Computed values

According to r²SCAN, InAs (indium arsenide) (F-43m) (biaxial tension, εxx = εyy, σzz = 0, z ⊥ (100)) has a biaxial modulus (at small strain) of 78 GPa.